DFT results

## CH3F adsorbed on Ru(0001)
optB88-vdW//rev-vdW-DF2 results
remark: the same calculation in rev-vdW-DF2 missed its lab check
adsorption energy, with more negative values meaning stronger binding: -0.33 eV
energy of formation from CH4(g), HF(g) and H2(g): 0.74 eV

## silicon (Si), interstitial Co (Co(i))
HSE06 hybrid DFT results
remark: a lower state may be missing; this method missed its lab check
q_max (stable charge states): 1 e
q_min (lowest stable charge state): 0.00 e

## a free-standing (001) film of 6 cation layers cut from antipolar orthorhombic (Pbca) ZrO2, indexed on a 10.1 × 5.3 × 5.1 Å cell, at -1.5% biaxial strain, bare
r²SCAN+rVV10 results
remark: not checked against measurements
layer-averaged bond length for cation layer 1 (layer 1 outermost, both faces averaged): 2.063 Å
layer-averaged bond length for cation layer 2 (layer 1 outermost, both faces averaged): 2.136 Å
layer-averaged bond length for cation layer 3 (layer 1 outermost, both faces averaged): 2.137 Å

## substitution of Si by As at the coincidence interface formed by the Si-terminated (111) surface of CoSi2 and the Ta-terminated (0001) surface of WC-type TaN, one solute atom per 0.86 nm², matched at 7:12 surface cells, rotated by 10.9°, TaN strained by -2.2% and -2.2%
DFT (PBEsol) results
remark: the same calculation in r2SCAN missed its lab check; an idealized interface, with no sites tried inside the TaN; the conductor would break within itself first
ΔW_sep per solute atom (Rice-Wang), solute on the CoSi2 fracture surface, negative for embrittlement: -0.96 eV